DFT results

We ran r2SCAN meta-GGA on a pair made of substitutional Al on the Zr site and substitutional Ti on the Hf site in ordered Hf0.5Zr0.5O2 [Pc] (ordered alloy, lowest-energy configuration for each charge state) (remark: the supercell may bias an open shell's anisotropy; not checked against measurements) and found that its slope of the formation energy with tensile biaxial strain in the (001) plane (charge -2, Fermi level at the valence band top) is 30 meV/% and its slope of the formation energy with tensile strain under uniaxial stress along [100] (charge -2, Fermi level at the valence band top) is -10 meV/%.
When N on O's site next to N on O's site in rhombohedral LaAlO3 [R-3c] (in its lowest form at each charge) is calculated with r2SCAN meta-GGA (remark: rough, as the host's stress is far from linear; the supercell may bias an open shell's anisotropy; not checked against measurements), the slope of the formation energy with tensile biaxial strain in the (001) plane (charge +3, Fermi level at the valence band top) is -293 meV/%, the slope of the formation energy with tensile strain under uniaxial stress along [100] (charge +3, Fermi level at the valence band top, minimum over orientations) is -78 meV/% and the slope of the formation energy with tensile strain under uniaxial stress along [100] (charge +3, Fermi level at the valence band top, maximum over orientations) is -43 meV/%.